Calculated properties

compound; functional; result
fourfold vacancy beside Ti and Sc in polar HfO2 at Δμ(O) = −4.5 eV; VASP (HSE06 single points, Freysoldt); optical detrapping energy of the first captured electron 3.51 eV
lone Ti in ZrO2 at Δμ(O) = −3 eV; HSE06; "optical detrapping energy of the first captured electron 2.53 eV; Eb 0.000 eV"